[hybrid DFT (HSE06)] pseudomorphic Si₀.₅Ge₀.₅/Si(001), Ge atom (bonded to 3 Si at 2.37 to 2.40 Å and 1 Ge at 2.44 Å; 3.9 Å from the defect's centre; 4.9 Å into the Si0.5Ge0.5 from the interface) at a Ge vacancy (charge 0; 2.1 Å into the Si0.5Ge0.5 from the interface) in a stack (remark: one small model of the interface): intrinsic-atomic-orbital (IAO) charge of Ge (ground state) = -0.07 e